amorphous Ga-Zn oxide (Ga:Zn = 1:1), O atom (neighbours Ga at 1.85 Å (which has 4 O), Ga at 1.87 Å (4 O), Zn at 2.07 Å (5 O); 2.59 Å from the defect) at interstitial H (charge -1; as H on metal; nearest metals Zn at 1.7 Å, Zn at 1.7 Å, Ga at 2.6 Å, Ga at 3.0 Å and Zn at 3.4 Å); r2SCAN ΔSCF (remark: not checked against measurements; a learned potential made the glass; the structure isn't a minimum in HSE06; usually not the lowest form at this charge; without the cell's charged background, about 0.2 eV higher per unit of positive charge); core-level O 1s binding-energy shift (relative to its element's mean in the defect-free film): 0.04 eV
non-crystalline HfO2 layer over a non-crystalline InGaZnO4 underlayer, O atom (bonded to 1 H at 0.97 Å, 1 Ga at 1.81 Å and 1 Zn at 2.05 Å; bonded to the added H; 5.9 Å into the amorphous InGaZnO4 from the interface) at an O vacancy with added 2 H (charge +4; 5.5 Å into the amorphous InGaZnO4 from the interface) in a stack; PBEsol ΔSCF on HSE06 geometries (remark: atoms' shifts narrowly missed their lab check; one small model of the interface; includes a wider rearrangement of the stack; atoms move off their sites; the passivant doesn't stay bonded at the defect); core-level O 1s binding-energy shift (relative to the same atom without the defect): 1.76 eV; initial-state part of the O 1s shift (relative to the same atom without the defect): 1.05 eV; final-state (screening) part of the O 1s shift (relative to the same atom without the defect): 0.71 eV
In-Ga-O in the amorphous phase (In:Ga at. ratio 3:1), O atom (of a hydroxyl; neighbours Ga at 1.94 Å (which has 4 O), In at 2.29 Å (5 O), In at 2.35 Å (6 O); H at 0.978 Å; 0.98 Å from the defect) at interstitial H (charge +1; as a hydroxyl; nearest metals Ga at 2.4 Å, In at 2.6 Å, In at 2.7 Å, In at 3.4 Å and In at 3.6 Å); LAK ΔSCF on r2SCAN geometries (remark: a learned potential made the glass; without the cell's charged background, about 0.2 eV higher per unit of positive charge); core-level O 1s binding-energy shift (relative to its element's mean in the defect-free film): 2.96 eV
amorphous In-Ga-Zn-O (In:Ga:Zn = 3:2:1), O atom (neighbours In at 2.13 Å (which has 5 O), In at 2.29 Å (5 O), In at 2.32 Å (6 O), In at 2.33 Å (5 O); 2.4 Å from the defect) at an O vacancy (charge 0; the missing O was bonded to 3 In; nearest metals In at 1.9 Å, In at 1.9 Å, In at 2.5 Å, In at 3.0 Å and Ga at 3.4 Å); r2SCAN ΔSCF (remark: not checked against measurements; a learned potential made the glass); core-level O 1s binding-energy shift (relative to its element's mean in the defect-free film): -0.10 eV
cuprite (Cu2O), copper vacancy complexed with chlorine incorporated on the oxygen sublattice, charge 0, atom: O with 3 Cu at 1.81 Å, 1.7 Å from the defect; HSE06 ΔSCF on r2SCAN geometries (remark: such values missed their lab check); core-level O 1s binding-energy shift (relative to the perfect crystal): -1.45 eV
amorphous HfO2 on amorphous InGa3Zn2O8, O atom (bonded to 1 Ga at 1.90 Å and 2 Hf at 2.01 to 2.05 Å; 0.7 Å into the amorphous HfO2 from the interface) in a stack; PBEsol ΔSCF on HSE06 geometries (remark: atoms' shifts narrowly missed their lab check; one small model of the interface); core-level O 1s binding-energy shift (relative to the mean line inside the amorphous HfO2): 0.85 eV; initial-state part of the O 1s shift (relative to the mean line inside the amorphous HfO2): 0.65 eV; final-state (screening) part of the O 1s shift (relative to the mean line inside the amorphous HfO2): 0.20 eV
Ga-Zn-O in the amorphous phase (Ga:Zn at. ratio 2:1), O atom (of a hydroxyl; neighbours Ga at 1.89 Å (which has 5 O), Zn at 1.95 Å (4 O); H at 0.968 Å; 0.97 Å from the defect) at interstitial H (charge +1; as a hydroxyl; nearest metals Zn at 2.4 Å, Ga at 2.4 Å, Ga at 2.6 Å, Zn at 2.6 Å and Ga at 2.8 Å); r2SCAN ΔSCF (remark: a learned potential made the glass; includes a lasting rearrangement of the glass; without the cell's charged background, about 0.2 eV higher per unit of positive charge); core-level O 1s binding-energy shift (relative to its element's mean in the defect-free film): 0.95 eV
amorphous Al2O3 between Mo(110) electrodes with 6.2 more O per nm², O atom (bonded to 3 Al at 1.76 to 1.94 Å; 2.7 Å from the defect's centre; 3.6 Å into the amorphous Al2O3 from the electrode's outer plane) at interstitial Cl (2.2 Å into the amorphous Al2O3 from the electrode's outer plane) in a stack; PBEsol ΔSCF on r2SCAN geometries (remark: atoms' shifts narrowly missed their lab check; one small model of the interface; the stack has a lower, rebuilt form; includes a wider rearrangement of the stack); core-level O 1s binding-energy shift (relative to the same atom without the defect): -0.80 eV; initial-state part of the O 1s shift (relative to the same atom without the defect): -1.02 eV; final-state (screening) part of the O 1s shift (relative to the same atom without the defect): 0.22 eV
amorphous SiO2 with a monoclinic HfO2(001) overlayer, O atom (bonded to 2 Si at 1.62 to 1.65 Å with an angle of 119°; 5.2 Å from the defect's centre; 1.2 Å into the amorphous SiO2 from the interface) at an O vacancy (charge -2; 2.5 Å into the monoclinic HfO2 from the interface) in a stack; PBEsol ΔSCF on HSE06 geometries (remark: atoms' shifts narrowly missed their lab check; one small model of the interface); core-level O 1s binding-energy shift (relative to the same atom without the defect): -0.42 eV; initial-state part of the O 1s shift (relative to the same atom without the defect): -0.43 eV; final-state (screening) part of the O 1s shift (relative to the same atom without the defect): 0.01 eV
nitrided SiO2 film on the polar 4H-SiC surfaces, O atom (bonded to 2 Si at 1.65 Å with an angle of 134°; 1.5 Å from the defect's centre; 0.9 Å into the amorphous SiO2 from the interface at the Si face (0001) of 4H-SiC) at an O vacancy with added H (charge 0; spin moment 1 μB; 1.6 Å into the amorphous SiO2 from the interface at the Si face (0001) of 4H-SiC) in a stack; r2SCAN ΔSCF on HSE06 geometries (remark: atoms' shifts narrowly missed their lab check; one small model of the interface; the mean of any spin-split line; a lower structure may be missing); core-level O 1s binding-energy shift (relative to the mean line inside the amorphous SiO2 without the defect): -0.72 eV
Ga-Zn-O in the amorphous phase (Ga:Zn at. ratio 1:2), O atom (of a hydroxyl; neighbours Ga at 1.92 Å (which has 4 O), Zn at 2.03 Å (4 O), Zn at 2.25 Å (5 O); H at 0.982 Å; 0.98 Å from the defect) at an O vacancy holding two H (charge +2; as one H on metal and a hydroxyl; the missing O was bonded to 4 Zn; nearest metals Zn at 1.8 Å, Zn at 1.9 Å, Zn at 2.1 Å, Zn at 2.4 Å and Zn at 3.4 Å); LAK ΔSCF on r2SCAN geometries (remark: a learned potential made the glass; without the cell's charged background, about 0.2 eV higher per unit of positive charge); core-level O 1s binding-energy shift (relative to its element's mean in the defect-free film): 1.35 eV
rhombohedral perovskite LaAlO3, lanthanum vacancy complexed with hafnium incorporated on the aluminum sublattice, charge -2, atom: O with 1 Al at 1.81 Å, 1 Hf at 1.97 Å and 3 La at 2.71 to 2.78 Å, 2.0 Å from the defect; PBEsol ΔSCF on r2SCAN geometries (remark: such values missed their lab check); core-level O 1s binding-energy shift (relative to the perfect crystal): -0.18 eV
In-Zn-O in the amorphous phase (In:Zn at. ratio 5:1), O atom (of a hydroxyl; neighbours In at 2.12 Å (which has 5 O), In at 2.21 Å (6 O); H at 0.993 Å; 0.99 Å from the defect) at interstitial H (charge +1; as a hydroxyl; nearest metals In at 2.6 Å, In at 2.7 Å, In at 2.8 Å, In at 2.9 Å and In at 3.1 Å); r2SCAN ΔSCF (remark: a learned potential made the glass; without the cell's charged background, about 0.2 eV higher per unit of positive charge); core-level O 1s binding-energy shift (relative to its element's mean in the defect-free film): 1.23 eV
amorphous HfO2/monolayer WSe2 stack, O atom (bonded to 3 Hf at 1.98 to 2.24 Å; 2.0 Å from the defect's centre; 1.4 Å into the amorphous HfO2 from the interface) at an O vacancy (charge +2; 1.5 Å into the amorphous HfO2 from the interface) in a stack; r2SCAN ΔSCF on HSE06+D3(BJ) geometries (remark: atoms' shifts narrowly missed their lab check; one small model of the interface; includes a wider rearrangement of the stack); core-level O 1s binding-energy shift (relative to the same atom without the defect): 1.55 eV
In-Zn-O in the amorphous phase (In:Zn at. ratio 1:2), random atom, no defects; r2SCAN ΔSCF (remark: not checked against measurements; a learned potential made the glass); core-level O 1s binding-energy shift (relative to its element's mean in the defect-free film, mean over the 6 sites where it's bonded to 3 In and 1 Zn): 0.01 eV; core-level O 1s binding-energy shift (relative to its element's mean in the defect-free film, mean over the 19 sites where it's bonded to 1 In and 3 Zn): 0.06 eV; core-level O 1s binding-energy shift (relative to its element's mean in the defect-free film, mean over the 3 sites where it's bonded to 4 Zn): 0.35 eV; core-level Zn 2p binding-energy shift (relative to its element's mean in the defect-free film, mean over 14 sites): 0.11 eV; core-level Zn 2p binding-energy shift (relative to its element's mean in the defect-free film, lowest of 14 sites): -0.16 eV; core-level Zn 2p binding-energy shift (relative to its element's mean in the defect-free film, highest of 14 sites): 0.66 eV
α-cristobalite SiO2(101) with 4.9 single silanols per nm², O atom (in HORu; bonded to H and Ru; accepting an H bond from O) of the adsorbed product of the step O-Ru(C5H5)* + H2O + H2O → O-Ru(OH)* + CpH + H2O (earlier: RuCp2 binds at O-H and loses Cp as CpH), coverage 0.61 per nm²; PBEsol ΔSCF on r2SCAN+rVV10 geometries (remark: not checked against measurements; the product may have lower forms); core-level O 1s binding-energy shift (relative to O bonded to 2 H in gaseous H2O): -2.81 eV